DFT-r2SCAN gives CsPt8Si8 (No. 88) a density of 9.78 g cm⁻³, an energy relative to the most stable decomposition products of 32 meV/atom, a crystal binding energy relative to isolated atoms of 5.56 eV/atom and a D(E_F) of 0.18 per eV per atom. DFT-r2SCAN predicts that CrAlSi (Fdd2) has a magnetization M of 0.3 Bohr magnetons per atom. r²SCAN+rVV10 predicts that As2S3Y4 (No. 164) has a B_0 of 43 GPa. DFT-r2SCAN gives CdP2S2Ta3 (No. 166) a formation enthalpy of -0.9 eV/atom. DFT-r2SCAN predicts that B2Ru3 (No. 194) has a magnetization M of 0.0 Bohr magnetons per atom. r²SCAN+U gives the (010) facet of GaLa2NiO6 (No. 14) (on: anion) an E_ads(H) on an anion of -2.17 eV. DFT-r2SCAN gives the (112) facet of Mg2O3Zn (No. 123) a surface energy σ of 2.8 J/m². DFT-r2SCAN predicts that Pa3Pt4Y (No. 2) has a modulus of rigidity of 38 GPa and an elastic modulus of 104 GPa. DFT-r2SCAN gives PTi (No. 166) (spin-paired calculation) a formation enthalpy of -1.3 eV/atom. When PTi (hexagonal, P63/mmc) is measured, the formation enthalpy is -283 kJ/mol (298 K). DFT-r2SCAN predicts that the (001) surface of Fe5Co4Ge (Cmmm) has a surface energy σ of 2.4 J/m². r²SCAN+U+rVV10 predicts that Cu3O4 (No. 15) has a magnetization M of 0.0 Bohr magnetons per atom. DFT-r2SCAN gives O6RhTc2 (No. 162) a magnetization M of 0.0 Bohr magnetons per atom.